First-principles data

| Formula | Space group | System | Method | Remark | Result |
|---|---|---|---|---|---|
| Ru4Rh3 | P63/m | (0001) surface, 8.5 Å film | HSE06 | - | work function 5.06 eV |
| Y2NiZn | Fm-3m | Cu substituting for Ni, 25% Cu | vdW-DF2 | - | mean density of states in a window of roughly ±0.4 eV centred on EF 0.867 states/eV per atom |
| Y2HfIr3 | P4/mmm | Ag substituting for Ir (12-fold site), 1 in 27 | r²SCAN+rVV10 | - | substitution energy E_sub 1.15 eV |
| Ba2 Mg1 O6 Pt1 | Fm-3m, cubic | substitutional Zn impurity at the Mg site (Zn_Mg), 1 out of 4 | rev-vdW-DF2 | doubtful: it includes the strain energy of another functional's geometry | substitution energy E_sub 2.90 eV |
| Co2 Ni1 Ru3 Ti1 W1 | I212121, orthorhombic | - | PET-OMat-S (machine-learned potential) | - | atomic volume 13.0 Å³/atom |
| BaRuV2O8 | P-3m1 | (10-10) surface, 4.8 Å film | r2SCAN | - | mean NN distance 1.776 Å; vertical distance between the film's topmost and bottommost nuclei 3.022 Å; smallest interatomic separation 1.639 Å |
| Co2 Ga2 Sn1(0001) surface | P-3m1, trigonal | slab thickness = 14.6 Å | PBEsol | - | computed bandgap 0.00 eV |
| Ni3CuAl4 | Im-3m | neutral Ni vacancy, 32-atom cell, from the pure elements | r²SCAN+rVV10 | - | defect formation energy 1.34 eV |
| ScZrIn | - | (100) film, about 8 Å thick, with Pb for the outermost In | HSE06 | doubtful | mean density of states in a window of roughly ±0.2 eV centred on EF 0.737 states/eV per atom |
| Ni1 Si3 Zr3 | C2/m, monoclinic | substitutional Ge impurity at the Si site (Ge_Si) (next to 1 Ni, 1 Si and 7 Zr), 16.7% Ge substitution | LDA | - | mean density of states in a window of roughly ±0.4 eV centred on EF 0.486 states/eV per atom |
| CoTi2Si2 | P4/mbm | neutral Co-on-Si antisite, 30-atom cell, from the pure elements | PBEsol | - | defect formation energy 1.94 eV |
| Al2 Cu1 Hf1 | P4/mmm, tetragonal | substitutional vanadium impurity at the Hf site, 1 out of 8 | PBEsol | - | substitution energy E_sub 0.80 eV |
| ordered W0.6Mo0.4S1.4Se0.6 | Cm, monoclinic | sheet, 2-layer slab | HSE06+D3(BJ) | doubtful | CBM depth below vacuum 3.64 eV |
| As1 Pt4 S6 Se5 Zr2 | P3m1, trigonal | mid pair | PET-OMAD-S (machine-learned potential) | doubtful: it includes the strain energy of another functional's geometry | energy change ΔE on forming the pair from isolated defects -0.045 eV |
| Al1 Te1 | - | sheet | PBEsol | - | VBM depth below vacuum 4.96 eV |
| As1 B2 P1(110) surface | I-42d, tetragonal | slab thickness = 11.5 Å | PBEsol+D3(BJ) | - | VBM depth below vacuum 5.20 eV |
| C1 Ga2 La2 Ru2 | C2/m, monoclinic | - | PBEsol | without LO-TO splitting | highest phonon wavenumber at q = 0 (without LO–TO splitting) 846 cm⁻¹ |
| Al2 Ru1(001) surface | Fddd, orthorhombic | slab thickness = 11.0 Å | PBEsol | - | work function 4.61 eV |
| Fe5PtPd3Ni | P4mm | (110) surface, 3.7 Å film | HSE06 | - | net magnetic moment μ 1.92 Bohr magnetons per atom |
| S2 Se4 Zr3 | - | neutral vacant Zr site (Va_Zr) (next to 4 S and 2 Se) in a sheet, simulation box of 27 atoms | rev-vdW-DF2 | doubtful | VBM depth below vacuum 6.36 eV |
| Ni2 Si2 Zr1 | I4/mmm, tetragonal | substitutional W impurity at the Zr site (W_Zr), 1 out of 5 | HISS | - | mean density of states in a window of roughly ±0.4 eV centred on EF 0.325 states/eV per atom |
| Mn4 Rh1 Ta5 | P4/mmm, tetragonal | - | MACE-MPA-0 (machine-learned potential) | - | single-crystal elastic constant C44 94.88 GPa; Poisson's ratio (Voigt–Reuss–Hill average) 0.341; longitudinal acoustic velocity (polycrystalline average) 4.969 km/s; aggregate shear-wave velocity VS 2.444 km/s; ΘD (elastic) 333.6 K |
| Al2 As6 Ga5 Sb1 | R3m, rhombohedral | - | r2SCAN | - | unit-cell parameter a 4.059 Å; cell length c 69.69 Å |
| Ba1 P1 Zn1(100) surface | C2/m, monoclinic | slab thickness = 11.4 Å | BEEF-vdW | - | VBM depth below vacuum 3.37 eV |
| Sc6ZrS8 | Fm-3m | Se substituting for S (6-fold site), 1 in 32 | r2SCAN | - | mean density of states in a window of roughly ±0.4 eV centred on EF 0.512 states/eV per atom |
| ordered PuSe0.25S0.75 | Pm-3m, cubic | - | HSE06 | - | largest local spin magnetic moment μ_spin 5.065 μB |
| Cu3Au-type TiIr3 | - | substitutional Mo impurity at the Ti site (Mo_Ti), 1 out of 8 | r²SCAN+SOC | - | mean density of states in a window of roughly ±0.4 eV centred on EF 0.613 states/eV per atom |
| Al1 Ca4 Ga2(10-11) surface | R-3m, rhombohedral | slab thickness = 13.1 Å | PBEsol+D3(BJ) | - | mean density of states in a window of roughly ±0.2 eV centred on EF 0.923 states/eV per atom |
| Pd1 Pt5 Zn4 | P4/mmm, tetragonal | - | r2SCAN | - | atomic volume 14.4 Å³/atom |
| Ti5Al2N3 | R-3m | neutral Ti vacancy (site 1 of 3), 40-atom cell | HSE06 | - | mean density of states in a window of roughly ±0.4 eV centred on EF 0.334 states/eV per atom |
| Cd8 O5 Se1 Te2 | Pmm2, orthorhombic | - | r2SCAN | - | formation enthalpy -0.86 eV per atom |
| Co2 Cu1 Ni3(0001) surface | P-3m1, trigonal | slab thickness = 12.1 Å | SOGGA | - | net magnetic moment μ 0.86 Bohr magnetons per atom |